We ran rev-vdW-DF2 on the band of the Si-N stretch of NH2 bonded to Si (3 modes per cell) at the reacting site before the step N-H* + Hf(NEtMe)4 → N-Hf(NEtMe)3* + HNEtMe on NH2-functionalized (101) face of α-cristobalite SiO2 (4.9 groups/nm²) (computational cell 1.6 nm² in area) (remark: such values missed their lab check in r2SCAN+rVV10; one of several forms of this termination) and found that its harmonic vibrational frequency (intensity-weighted average) is 864 cm⁻¹.